DFT results

crystal & space group & case & functional & remark & formation energy per atom [eV atom⁻¹] \\
\hline
Al2AsBiCs2H2 & P3m1, #156 & superlattice period 1 + 1 & PET-MAD-S 1.6 (machine-learned potential) & - & -0.4 \\
O8Si2SnZr & P2/c, #13 & superlattice period 2 + 2 & MACE-MPA-0+D3(BJ) (machine-learned potential) & - & -2.8 \\
Ca4SeSr2Te5 & C2/m, #12 & - & HSE06 & - & -1.9 \\
CaH6MgSr & P3m1, #156 & superlattice period 1 + 1 & HSE06 & - & -0.5 \\
Cu2AlGaO4 & P2/m & 1 + 1 superlattice & TPSS & doubtful: it includes the strain energy of another functional's geometry & -1.7 \\
Fe6NSc2 & P4/mmm, #123 & - & PBEsol & - & -0.2 \\
Cd4SSeTe2 & I-4, #82 & - & PBEsol & - & -0.5 \\
InPt5 & Cmmm, #65 & - & SevenNet-0 (machine-learned potential) & - & -0.2 \\
CsKTlGaPb2 & Pmm2 & 1 + 1 superlattice & r2SCAN & - & -0.2 \\
BCSi2Zr6 & Amm2, #38 & superlattice period 2 + 2 & r2SCAN & - & -0.8 \\
MoWB & P4/mbm & 1 + 1 superlattice & WC & doubtful: it includes the strain energy of another functional's geometry & -0.3 \\
BaCaIr4Sr2 & Pm, #6 & superlattice period 1 + 1 & LDA & doubtful: it includes the strain energy of another functional's geometry & -0.1 \\
FeB-type zirconium monogermanide & - & - & r2SCAN & - & -0.9 \\
AgAuPt6 & P4/mmm, #123 & superlattice period 1 + 1 & MACE-MPA-0 (machine-learned potential) & - & 0.1 \\
As4MoNb & P2/m, #10 & superlattice period 1 + 1 & MACE-MPA-0 (machine-learned potential) & - & -0.4 \\
GeIr3Si & P2/m, #10 & superlattice period 1 + 1 & LDA & doubtful: it includes the strain energy of another functional's geometry & -0.4 \\
Hf8MoV & P21/m, #11 & superlattice period 2 + 2 & HSE06 & doubtful: it includes the strain energy of another functional's geometry & 0.0 \\
Hf2Rh3RuZr2 & Amm2, #38 & superlattice period 1 + 1 & r²SCAN+D3(BJ) & - & -0.9 \\
FeMnNb & Imma, #74 & - & r2SCAN & doubtful: a missing or small moment may come from starting with too little spin, or none & 0.2 \\
CGaZr3 & Cmcm, #63 & - & SevenNet-0 (machine-learned potential) & - & -0.7 \\
AsW & Pnma, #62 & - & PBEsol & - & 0.0 \\
HfN2Sc & P4/mmm, #123 & - & r²SCAN+rVV10 & doubtful: it includes the strain energy of another functional's geometry & -2.3 \\
Ga2O8PV & P-4, #81 & superlattice period 1 + 1 & PBEsol & - & -2.2 \\
Ba4PbP & P4/mmm & - & WC & doubtful: it includes the strain energy of another functional's geometry & -0.7 \\